Q: What does r2SCAN meta-GGA give for lead tetragermanate (C2)?
A: The CBM effective mass is 2.20 m0.

Q: What does r2SCAN meta-GGA give for Ba2LaRuO6 (C2/m)?
A: The CBM effective mass is 1.10 m0.

Q: What does r2SCAN meta-GGA give for LaMg3P3 (P6_3/mmc)?
A: The CBM effective mass is 0.52 m0.

Q: What does r2SCAN meta-GGA give for K2FePu3O12 (C2/m)?
A: The CBM effective mass is 6.20 m0.

Task: estimate the r2SCAN+rVV10 result for SrAg2GeSe4 (I222).
Answer: CBM effective mass 0.40 m0

Q: What does r2SCAN+rVV10 give for K3Tl3PbBr8 (R-3m)?
A: The CBM effective mass is 0.68 m0.

Q: What does r2SCAN+rVV10 give for Ag2CdSiTe2Se2 (C2)?
A: The CBM effective mass is 0.13 m0.

Q: What does r2SCAN+rVV10 give for Rb6H2ICl3 (C2/m)?
A: The CBM effective mass is 0.87 m0.

Q: What does r2SCAN+rVV10 give for K2BaO2 (P-3m1)?
A: The CBM effective mass is 0.46 m0.

Task: estimate the r2SCAN+U result for flinkite (Mn3(AsO4)(OH)4).
Answer: CBM effective mass 26.00 m0

Task: estimate the r2SCAN meta-GGA result for cesium trifluorostannate (Pnma).
Answer: CBM effective mass 1.50 m0

Task: estimate the r2SCAN+rVV10 result for Pb3Bi2Te2Se4 (R-3m).
Answer: CBM effective mass 0.16 m0

Q: What does r2SCAN meta-GGA give for garnet-type Na3Li3Sc2F12?
A: The CBM effective mass is 39.00 m0.

Q: What does r2SCAN meta-GGA give for TaO(PO4) (Pnma)?
A: The CBM effective mass is 1.00 m0.

Task: estimate the r2SCAN meta-GGA result for CaInF5 (Immm).
Answer: CBM effective mass 0.62 m0

Q: What does r2SCAN+rVV10 give for CaMgCl4 (P2/m)?
A: The CBM effective mass is 0.62 m0.

Task: estimate the r2SCAN+rVV10 result for YAgTe2 (R-3m).
Answer: CBM effective mass 0.35 m0

Q: What does r2SCAN+rVV10 give for C14H14O4 (P21)?
A: The CBM effective mass is 13.00 m0.

Q: What does r2SCAN+U give for CsNiAsF6 (C2)?
A: The CBM effective mass is 19.00 m0.

Q: What does r2SCAN+rVV10 give for BiAlTe3 (P2_1/m)?
A: The CBM effective mass is 0.25 m0.

Q: What does r2SCAN meta-GGA give for AgSn2(PO4)3 (R-3)?
A: The CBM effective mass is 0.49 m0.

Q: What does r2SCAN+U give for Mn5(AsO4)3Cl (P6_3/m)?
A: The CBM effective mass is 0.39 m0.

Q: What does r2SCAN meta-GGA give for Na3Cr2PuS6 (C2/m)?
A: The CBM effective mass is 1.50 m0.

Q: What does r2SCAN meta-GGA give for Sr2GeF8 (C2/m)?
A: The CBM effective mass is 0.69 m0.